Computed values

- rhombohedral Fe₆CoGe [R-3m]: Meep, on r2SCAN wire-grid extinction ratio at 248 nm 21.6 dB, wire-grid transmittance at 248 nm 45 %
- orthorhombic BaZnTe₂O₇ [Ama2]: r²SCAN density 6.03 g/cm³, energy above competing phases -16 meV/atom, cohesive energy 4.24 eV/atom
- tetragonal Rb₂ZnSnTe₄ [I-42m]: strained cells' levels (r2SCAN, without spin-orbit coupling) holes' deformation potential 0.9 eV
- Ag2ZrF7 [C2/c]: r2SCAN+rVV10 (remark: the magnetic order is undecided) magnetic moment 0.10 μB/atom
- monoclinic LiBS₃ [P2₁/c]: r2SCAN+rVV10 magnetic moment 0.00 μB/atom
- CsLuZnTe3 [Cmcm]: r2SCAN+rVV10 shear modulus 16 GPa, Young's modulus 39 GPa
- pyrite iridium(IV) oxide: r²SCAN (remark: with spin-orbit coupling) energy above competing phases 91 meV/atom
- tetragonal Na₂PdH₂ [I4/mmm]: r2SCAN+rVV10 density 3.71 g/cm³, energy above competing phases -36 meV/atom, cohesive energy 2.58 eV/atom, states at Fermi level 0.07 per eV per atom